Formula  Space group  System  Theory  Remark  Result  experimental value
ordered Sc₀.₄In₀.₂Al₀.₄N  Immm  4.5 GPa  SevenNet-l3i5 (machine-learned potential)  -  mean atomic volume 10.6 Å^3/atom  -
nickel (Ni)  Fm3̄m  biaxially strained by +1.5% in the (001) plane, cell otherwise fixed  DFT (PBE)  -  average DOS within approximately ±0.2 eV of the Fermi level 1.751 states/eV per atom; mean magnitude of the group velocity on the Fermi surface 2.717 10⁵ m/s; spin polarisation near the Fermi level -80.11 %; largest local spin magnetic moment μ_spin 0.675 Bohr magnetons; elastic strain energy 6.060 meV/atom; average in-plane stress (σxx + σyy)/2 (tensile > 0) 5.977 GPa  unstrained Ni (fcc, Fm-3m): ordered moment 0.6 μB (for Ni, 0 K, neutron diffraction)
ordered Ge₀.₅Si₀.₅O₂  Ima2  in the unit cell of SnSiO₄  DFT (PBEsol)  -  average nearest-neighbor distance ⟨dNN⟩ 1.705 Å; average nearest-neighbor distance at the 4-coordinate Ge site 1.782 Å  -
MnNi  R-3m  on the lattice of MoNi  DFT (PBEsol)  -  net magnetization 2.00 μB/atom  -
ordered Hg₀.₅Zn₀.₅S  P2  uniaxial strain ε = -2.4% along [001]  DFT (PBE)  -  CBM effective mass 0.13 mₑ  -
ordered WS₀.₇₅Se₁.₂₅  P3m1  (0001) plane strained biaxially by +2%  HSE06@PBE  -  theoretical direct gap Eg,dir 1.134 eV  -
manganese(II) bromide (MnBr₂)  P3̄m1  -  rev-vdW-DF2  not the ground state  net magnetization 1.67 μB/atom  -
SbBr3  R-3  -  PBE+D3(BJ)  without LO-TO splitting  maximum zone-center phonon frequency (no LO-TO splitting) 197 1/cm  -